{"compound": "hexagonal Cu3P", "system": "substitutional tin impurity at the phosphorus site (SnP), 1 in every 6 substituted", "method": "DFT (r2SCAN)", "lattice parameter along the a axis [angstrom]": 7.098, "unit cell dimension c [angstrom]": 7.178, "mean dopant–neighbour distance over the 8 closest atoms [angstrom]": 2.616, "atomic volume change ΔΩ/Ω0 [%]": 5.357}
{"compound": "In3NAsSb", "space_group": "Cm", "method": "DFT-PBEsol", "lattice parameter along the a axis [angstrom]": 7.055, "lattice constant b [angstrom]": 4.097, "unit cell dimension c [angstrom]": 10.54, "density ρ [g/cm^3]": 6.055, "nearest-neighbor distance averaged over all atoms [angstrom]": 2.434, "average distance between As and its 4 nearest neighbours [angstrom]": 2.582}
{"compound": "Fe11Si5", "space_group": "Pm-3m", "system": "substitutional platinum impurity at the iron site (PtFe) (next to 3 Fe and 5 Si), 1 in every 22 substituted", "method": "DFT (r2SCAN)", "lattice parameter along the a axis [angstrom]": 5.631, "mean dopant–neighbour distance over the 8 closest atoms [angstrom]": 2.531, "atomic volume change ΔΩ/Ω0 [%]": 5.241}
{"compound": "MgAg2SnSe4", "space_group": "I-4", "system": "Ga substituting for Sn, 1 in 4", "method": "DFT (r2SCAN)", "lattice parameter along the a axis [angstrom]": 6.088, "unit cell dimension c [angstrom]": 11.63, "mean dopant–neighbour distance over the 4 closest atoms [angstrom]": 2.415, "atomic volume change ΔΩ/Ω0 [%]": -1.733}
{"compound": "Rb2OsO2F4", "space_group": "C2/m", "method": "DFT (r2SCAN)", "lattice parameter along the a axis [angstrom]": 10.11, "lattice constant b [angstrom]": 6.119, "unit cell dimension c [angstrom]": 4.771}
{"compound": "ZrTiO4", "space_group": "C2/m", "method": "DFT (r2SCAN)", "lattice parameter along the a axis [angstrom]": 10.93, "lattice constant b [angstrom]": 3.938, "unit cell dimension c [angstrom]": 7.739, "density ρ [g/cm^3]": 4.324, "nearest-neighbor distance averaged over all atoms [angstrom]": 1.954, "∠(a, c) of the conventional cell [°]": 110.4, "measured": "ZrTiO4 (orthorhombic, Pbcn): density 5.15 g/cm³ (theoretical density from unit cell)"}
{"compound": "NbFeB4", "space_group": "P6/mmm", "method": "DFT (r2SCAN)", "lattice parameter along the a axis [angstrom]": 3.087, "unit cell dimension c [angstrom]": 5.873}
{"compound": "LaRhPdSbAs", "space_group": "P4/nmm", "method": "DFT (r2SCAN)", "lattice parameter along the a axis [angstrom]": 4.523, "unit cell dimension c [angstrom]": 10.13, "density ρ [g/cm^3]": 8.737, "nearest-neighbor distance averaged over all atoms [angstrom]": 2.703, "shortest interatomic distance [angstrom]": 2.469}